Calculated properties

Formula & Space group & Case & Theory & Remark & Surface energy γ [J/m2] \\
\hline
(110) WMo$_4$ surface & I4/m & film 4.9 angstroms in thickness & DFT-LDA & - & 3.64 \\
(010) AlNbO$_4$ surface & Pnc2 & film 11.5 angstroms in thickness & DFT-LDA & doubtful: it includes the strain energy of another functional's geometry & 2.28 \\
(11$\bar{2}$0) CaMg$_2$Bi$_2$ surface & P$\bar{3}$m1 & film 9.6 angstroms in thickness & PET-OMAD-S (machine-learned potential) & - & 0.57 \\
CaCl2 & Fm-3m & (311) surface, 10.0 Å film & revPBE & doubtful: it includes the strain energy of another functional's geometry & -0.07 \\
(11$\bar{2}$0) TiNbC$_2$ surface & R$\bar{3}$m & film 4.6 angstroms in thickness & DFT (PBEsol) & - & 3.82 \\
(001) thenardite-type Ag$_2$SO$_4$ surface & - & film 6.1 angstroms in thickness & DFT (PBE) & - & 0.27 \\
(110) LiPS$_3$ surface & C2/m & film 11.3 angstroms in thickness & MACE-MPA-0 (machine-learned potential) & - & 0.04 \\
(100) GaAl$_2$ surface & C2/m & film 21.0 angstroms in thickness & r2SCAN+D3(BJ) & doubtful: it includes the strain energy of another functional's geometry & 0.92 \\